Simulation summary

Task: estimate the PW91 result for monoclinic PbSi<sub>9</sub> (space group C2, #5).
Answer: calculated energy gap 0.0 eV

Q: What does DFT-PBEsol give for trigonal ordered In<sub>0.5</sub>Al<sub>0.5</sub>N (space group P3m1, #156) (+1% biaxial strain parallel to (11-20))?
A: The strain perpendicular to the (11-20) plane is -0.750 %.